Calculated properties

ZrAl in Cmcm, added Zr atom, having taken the site of one Al, which it pushed off by PBEsol + dilute-defect thermodynamics (remark: not checked against measurements; may depend on the cell's size) → effective energy of formation of the defect at low temperature, stoichiometric crystal 3.38 eV